| Crystal | Space group | System | Functional | Result | experiment |
|---|---|---|---|---|---|
| La₄SrBaO₈ | Pmc2₁ | - | r²SCAN | compression modulus 78 GPa | - |
| Cu₂Ca₃Ge₃O₁₂ | Ia-3d | - | r2SCAN+rVV10 | compression modulus 143 GPa | - |
| (110)-oriented CdCu₂Zr surface | Fm-3m | - | RPBE | E_ad of H using RPBE -0.612 eV; CO adsorption energy (RPBE) -1.86 eV; difference in adsorption energy (H minus CO) calculated with the RPBE functional 1.25 eV | - |
| Ga₂S₃ | R-3m | - | HSE | calculated lowest direct bandgap 1.45 eV | Ga2S3 (Cc): band gap = 3.4 eV |
| Ti₅Na₄O₁₂ | P-3 | - | r²SCAN | crystal density 3.73 g/cm³; energy relative to competing phases -14 meV atom⁻¹; cohesive energy 5.93 eV atom⁻¹ | - |
| orthorhombic Y2TiO5 | Pnma | - | GGA-PBEsol | E_form -3.5 eV atom⁻¹ | - |
| RhTi15S32 | R3m | - | r²SCAN | modulus of rigidity (G) 29 GPa; modulus of elasticity 74 GPa | - |
| CdPdZr₄ | P4/mmm | - | r²SCAN | magnetic moment 0.0 μB per atom | - |
| LaCu6Si2 | P4/mmm | - | r²SCAN | crystal density 7.28 g/cm³; energy relative to competing phases 47 meV atom⁻¹; cohesive energy 4.37 eV atom⁻¹; density of states at the Fermi energy 0.37 per eV per atom | - |
| ScZr2Sb | P42/mmc | (212) surface | r²SCAN | electron work function 3.4 eV | - |
| MoTa₂N₂ | P4/nmm | - | r²SCAN | modulus of rigidity (G) 152 GPa; modulus of elasticity 396 GPa | - |
| YEu | R3m | - | r²SCAN | magnetic moment 0.0 μB per atom | - |
| ZnBa₃O₄ | Pnma | - | r2SCAN+rVV10 | magnetic moment 0.0 μB per atom | - |
| PaSr₃O₆ | R-3 | - | r²SCAN | crystal density 5.46 g/cm³; energy relative to competing phases 57 meV atom⁻¹; cohesive energy 6.06 eV atom⁻¹; density of states at the Fermi energy 0.44 per eV per atom | - |
| (10-11)-oriented Ir₂La₃ surface | R-3 | - | r²SCAN | surface energy per unit area 0.8 J m⁻² | - |
| (112)-oriented ordered Na₀.₇₅Li₀.₂₅ surface | Immm | - | r²SCAN | electron work function 2.9 eV | - |
| Rh₆Sc₂P | Fm-3m | H interstitial defect | r²SCAN | binding energy E_b of one inserted H atom 0.12 eV; effective volume of one added hydrogen atom 2.1 Å3; net cell magnetic moment change ΔM for one added H atom 0.00 μ_B | - |
| RuRh | Pmma | (011) surface | r²SCAN | electron work function 4.9 eV | - |
| Sc₄S | R-3m | - | r²SCAN | E_form -0.8 eV atom⁻¹ | - |
| W₂GdNaO₈ | I-4 | - | r2SCAN+U+rVV10 | volume 13 A^3/atom | - |
| MoTi₇S₂₄ | Cm | - | r2SCAN+rVV10 | crystal density 3.37 g/cm³; energy relative to competing phases 27 meV atom⁻¹; cohesive energy 4.63 eV atom⁻¹ | - |
| BeSiAsP | Cc | - | r²SCAN | crystal density 3.34 g/cm³; energy relative to competing phases 4 meV atom⁻¹; cohesive energy 4.05 eV atom⁻¹ | - |
| spinel LiTi2O4 | Fd-3m | (100) surface, sites: 1 | RPA, on RPBE's structures | ΔE_O* (RPA) -1.28 eV | - |
| Li₄As₂O₇ | P-1 | - | r²SCAN | modulus of rigidity (G) 30 GPa; modulus of elasticity 75 GPa | - |